Formula, Functional, Result
NH3* + I* → NH2* + HI* step on Ni/Si-terminated NiSi(010) in the b < a < c axis setting, rev-vdW-DF2, "dTS(N-H), breaking bond 2.40 Å; forming H-I bond distance at the TS 1.65 Å; ν_imag of the transition state (magnitude, slab frozen) 260 cm⁻¹; transition-state net Bader charge of the adsorbate -0.65 e; ZPVE correction to the forward barrier height -0.20 eV"
CH2CNH* dissociation to CH2CN* + H* on the HfN(100) surface exposing both Hf and N, rev-vdW-DF2, "dTS(N-H), breaking bond 1.38 Å; ν_imag of the transition state (magnitude, slab frozen) 1034 cm⁻¹; transition-state net Bader charge of the adsorbate -1.17 e; ZPVE correction to the forward barrier height -0.19 eV"
NH3(a) + F(a) → NH2(a) + HF(a) on Mo5Si3(110) (Si-terminated), rev-vdW-DF2, "dTS(N-H), breaking bond 1.41 Å; forming H-F bond distance at the TS 1.12 Å; ν_imag of the transition state (magnitude, slab frozen) 552 cm⁻¹; transition-state net Bader charge of the adsorbate -0.63 e; ZPVE correction to the forward barrier height -0.14 eV"